DFT results

Formula	Symmetry	Theory	Remark	net magnetic moment μ [μB per atom]
GaRhMg	P4/nmm, no. 129	DFT (PBEsol)	-	0.00
K4MnN3	P-31m	DFT (r2SCAN)	-	0.00
HfSi3C4	P3m1, no. 156	DFT (PBE)	-	0.00
KP2N3F2	P31m, no. 157	DFT (r2SCAN)	-	0.00
Cu2Nb3S6	Cm	DFT (r2SCAN)	-	0.00
Mo2GaKO8	P-3m1, no. 164	DFT (r2SCAN)	-	0.00
BaGaGeH	P3m1	DFT (r2SCAN)	-	0.00
MnKH3	Cmcm, no. 63	DFT (r2SCAN)	-	0.00
Ti2CaBaO6	R3m, no. 160	DFT (r2SCAN)	-	0.00
AlPt4Si	P4/nmm, no. 129	DFT (r2SCAN)	-	0.00
LiC3I	P-3, no. 147	r2SCAN+rVV10	-	0.00
Fe2PbSrO5	P4/nmm, no. 129	DFT (r2SCAN)	-	0.00
cesium metavanadate (CsVO3)	Pbcm, no. 57	DFT (PBE)	-	0.00
fluorite-type silica	-	DFT (PBE)	-	0.00
LuBaNaCl6	R3, no. 146	DFT (PBE)	-	0.00
Al3Zn10Li7	R3, no. 146	DFT (r2SCAN)	-	0.00
ReLiO3	R3c, no. 161	DFT (r2SCAN)	-	0.00
tetragonal Ni2BaP4	-	DFT (PBE)	-	0.00
terbium niobate (TbNbO4)	P2/c, no. 13	DFT (r2SCAN)	4f moments left out	0.00
Ba2SbBr	Fm-3m, no. 225	r2SCAN+rVV10	-	0.00
copper(I) chloride (CuCl)	P-3, no. 147	DFT (r2SCAN)	-	0.00
NaCoSi2O6	C2/c	DFT (r2SCAN)	-	0.00
TiHg2Se2	P-3m1, no. 164	r2SCAN+rVV10	-	0.00
SrHgSe2O6	P2_1/c, no. 14	DFT (r2SCAN)	-	0.00
Ni16Sc6P7	Fm-3m, no. 225	DFT (r2SCAN)	-	0.00
CdSe2O5	C2/c, no. 15	r2SCAN+rVV10	-	0.00
CaPb2WO6	Pc	DFT (r2SCAN)	-	0.00
Ra2CrWO6	I4/mmm	r2SCAN+U	-	0.00
PbZrF6	Cmcm	DFT (PBE)	-	0.00
K2CaXeO6	Fm-3m	DFT (PBE)	-	0.00
HgBiLi3S4	Cm, no. 8	r2SCAN+rVV10	-	0.00
CeGd2NpO6	Pm	DFT (r2SCAN)	-	0.90